DFT results

| compound | case | functional | remark | log10 of the rate of crossing the barrier in s⁻¹ (from the gas at 1 Torr, per free site, 100 °C) | log10 of the rate of crossing the barrier in s⁻¹ (from the gas at 1 Torr, per free site, 200 °C) | log10 of the rate of crossing the barrier in s⁻¹ (from the gas at 1 Torr, per free site, 300 °C) | log10 of the rate of crossing the barrier in s⁻¹ (from the gas at 1 Torr, per free site, 400 °C) |
|---|---|---|---|---|---|---|---|
| α-cristobalite SiO₂(101) slab with 4.9 single Si–OH groups per square nanometer of surface | reaction Zr-O-H* + GaMe3 → Zr-O-GaMe2* + CH4 (next cycle's ligand exchange; following O-H* + ZrCl4 → O-ZrCl3* + HCl and then O-ZrCl3* + H2O → O-ZrCl2(OH)* + HCl and then O-ZrCl2(OH)* + H2O → O-ZrCl(OH)2* + HCl and then O-ZrCl(OH)2* + H2O → O-Zr(OH)3* + HCl; the grafted Zr is bonded to one O and one OH of the surface), 1.63 nm² cell | transition-state theory on RPBE//r2SCAN+rVV10 | r2SCAN+rVV10 missed its lab check on barriers | -11.9 | -9.5 | -7.9 | -6.8 |